First-principles data

| Formula | Symmetry | System | Theory | Volume [Å³/atom] |
|---|---|---|---|---|
| rhombohedral Be1 Bi2 Cs4 | R-3m | - | PET-OMat-S+D3(BJ) (machine-learned potential) | 51 |
| tetragonal In1 Y5 | P4/mmm | - | r2SCAN+rVV10 | 31 |
| monoclinic ordered Hf0.5Ti0.5TaN | Pm | - | r2SCAN+SOC | 13 |
| cubic Au1 Ca1 Li1 Zr1 | F-43m | - | DFT-PBEsol | 21 |
| LaAgGa6 | P4/mmm | - | optB88-vdW | 21 |
| NbPtGa | F-43m | -1% uniaxial strain along [001] | MS-PBEl | 18 |
| monoclinic Ge3 Pb1 Si3 Sn1 | Pm | - | HISS | 25 |
| rhombohedral F6 Mo1 V1 | R-3 | ε_[11-20] = +2.25%, uniaxial | DFT-r2SCAN | 13 |
| orthorhombic C1 Ge2 Si5 | Amm2 | - | SCAN+rVV10 | 18 |
| monoclinic As1 In4 N1 P1 Sb1 | Cm | ε_[010] = -0.75%, uniaxial | DFT-HSE06 | 25 |
| SrGeS2 | Pm | - | DFT-PBEsol | 22 |
| chalcopyrite CuBS2 | - | - | DFT-PBEsol | 14 |